[r²SCAN] rhombohedral Na2Mg(CO3)2 (R-3, rhombohedral): ρ_calc = 2.77 g cm⁻³, crystal binding energy relative to isolated atoms = 5.32 eV atom⁻¹; vs experiment: density = 2.729 g/cm³ (288 K)